DFT results

Task: estimate the r²SCAN+U result for Cs2NiO3 (space group C2/m, no. 12).
Answer: density ρ 4.56 g/cm^3 and decomposition energy (negative if stable) 111 meV atom⁻¹

Q: What does r²SCAN+rVV10 give for Sr2SnCl6 (space group Immm, no. 71)?
A: The volume is 28 Å³/atom.

Q: What does r²SCAN give for ThNi2Al3 (space group P6/mmm, no. 191)?
A: The density ρ is 7.28 g/cm^3, the decomposition energy (negative if stable) is -43 meV atom⁻¹, the cohesion energy is 5.00 eV per atom and the N(EF) is 0.41 per eV per atom.

Q: What does r²SCAN+U give for ZnTiF6 (zinc hexafluorotitanate) (space group R-3, no. 148)?
A: The calculated electronic band gap is 4.7 eV.

Q: What does r²SCAN give for Li2BeH4 (space group R-3)?
A: The heat of formation is -0.3 eV per atom.

Task: estimate the r²SCAN result for SmFeAl (space group Amm2).
Answer: density ρ 6.67 g/cm^3, decomposition energy (negative if stable) 71 meV atom⁻¹ and N(EF) 0.51 per eV per atom

Task: estimate the the free ion's multiplets result for LiSmSn2 (space group Cmcm, no. 63).
Answer: free-ion μ_eff of the f ion at room temperature 1.6 μ_B

Q: What does r²SCAN give for MnCr2SeS3 (space group Cm, no. 8)?
A: The maximum on-site magnetic moment is 4.29 μ_B, the magnetisation μ0M is 0.98 T and the energy by which FM order is favored over the best competing order is 17 meV per magnetic atom.
As measured, MnCr2SeS3 (spinel, Fd-3m) has a saturation moment per atom of 0.42 μB (1.5 K, extrapolated to zero field, magnetization).

Q: What does r²SCAN give for MnCrF4 (space group I41md, no. 109)?
A: The calculated electronic band gap is 0.9 eV.

Task: estimate the r²SCAN result for Na2ZnAu2Te3 (space group P63mc, no. 186).
Answer: heat of formation -0.6 eV per atom

Task: estimate the r²SCAN+rVV10 result for HfBCl (space group P-3m1).
Answer: heat of formation -1.5 eV per atom

Task: estimate the r²SCAN result for CaNiO3 (space group P6322, no. 182).
Answer: calculated minimum direct band gap 1.99 eV

Q: What does HSE06 give for Rb2Pb2TeSe2 (space group C2/c, no. 15)?
A: The calculated minimum direct band gap is 1.72 eV.

Task: estimate the r²SCAN result for MgNiRh2B (space group P4/mmm, no. 123).
Answer: density ρ 7.82 g/cm^3, decomposition energy (negative if stable) 77 meV atom⁻¹, cohesion energy 5.09 eV per atom and N(EF) 0.41 per eV per atom

Q: What does r²SCAN+D4 give for GeAs (germanium arsenide) (space group C2/m, no. 12)?
A: The density ρ is 4.94 g/cm^3 and the N(EF) is 0.046 per eV per atom.
Experimentally, it has a density of 5.37 g/cm³ (SiAs type, directly measured density).

Task: estimate the r²SCAN+U result for LiUOsO6 (space group P-31c).
Answer: density ρ 8.52 g/cm^3

Q: What does r²SCAN give for BaV2F7 (space group C2/c, no. 15)?
A: The maximum on-site magnetic moment is 1.86 μ_B, the magnetisation μ0M is 0.43 T, the magnitude of the spin polarization at the Fermi level is 100 % and the energy by which FM order is favored over the best competing order is 3 meV per magnetic atom.

Task: estimate the r²SCAN result for K2CuAlP2 (space group Ibam, no. 72).
Answer: decomposition energy (negative if stable) 37 meV atom⁻¹

Q: What does G0W0@r²SCAN, before the exciton give for Cu2SnBr6 (space group P-1, no. 2)?
A: The calculated G0W0 band gap without excitonic effects is 0.41 eV.

Task: estimate the GGA-PBEsol result for Ti4Nb9 (space group I4/m, no. 87).
Answer: total magnetic moment per atom 0.0 Bohr magnetons per atom

Task: estimate the PBE+U result for LiMgMn2O4 (space group C2/c, no. 15).
Answer: calculated minimum direct band gap 1.55 eV

Task: estimate the HSE06 result for AgZn2InS4 (space group Pc, no. 7).
Answer: calculated electronic band gap 2.2 eV
Experimentally, Ag0.5In0.5ZnS2 (alloy) has an optical gap of 1.95 eV (solid solution of ZnS and AgInS2).

Task: estimate the r²SCAN+rVV10 result for Mg7Bi (space group P-6m2, no. 187).
Answer: shear elastic modulus 17 GPa and elastic modulus (E) 46 GPa

Q: What does r²SCAN+rVV10 give for Cs3AgTe (space group P3m1)?
A: The total magnetic moment per atom is 0.0 Bohr magnetons per atom.